{"compound": "double perovskite Pb₂MgTeO₆", "space_group": "R3̄, No. 148", "method": "r2SCAN shifted to the HSE06 gap", "ordinary refractive index at 589 nm": 2.27, "RI at 589 nm (along c)": 2.28}
{"compound": "Ti₂Co₂Pt₂ZnAl", "space_group": "P4̄m2, No. 115", "method": "r²SCAN", "partial DOS of Ti 3d states at E_F per eV and Ti atom": 0.67, "partial DOS of Co 3d states at E_F per eV and Co atom": 0.27, "partial DOS of Pt 5d states at E_F per eV and Pt atom": 0.14, "partial DOS of Zn 3d states at E_F per eV and Zn atom": 0.007, "partial DOS of Al 3p states at E_F per eV and Al atom": 0.20}
{"compound": "Ba₄AgGa", "space_group": "P4/mmm, No. 123", "method": "r2SCAN+rVV10", "shortest Ba–Ga distance [angstrom]": 3.46, "shortest Ba–Ag distance [angstrom]": 3.49}
{"compound": "C₁₀H₁₅NO₂", "space_group": "P1̄, No. 2", "method": "r2SCAN + SOC", "spin splitting of the valence band [meV]": 0.00, "valence-band spin-splitting coefficient α [eV Å]": 0.00, "conduction-band spin splitting [meV]": 0.00, "CB spin-splitting coefficient α [eV Å]": 0.00}